Simulation summary

We ran r2SCAN+rVV10 on r2SCAN geometries on an additional aluminum atom in the amorphous GeO2 matrix (averaged over the lowest-energy site in each cell) (remark: not checked against measurements; a learned potential made the glass) and found that its transition level ε(1+/3+) measured from the VBM is 1.00 eV.